DFT results

Formula & System & Functional & Distance from Sn to N (the 3 nearest N) [Å] & Stretching force constant between Sn and N (the 3 nearest N) [eV/Å²] & Distance from Sn to N (the 4th nearest N) [Å] & Stretching force constant between Sn and N (the 4th nearest N) [eV/Å²] \\
\hline
w-aluminum nitride & Sn_Al center, charge -1 & PBEsol & 2.15 & 8.6 & 2.67 & 1.0 \\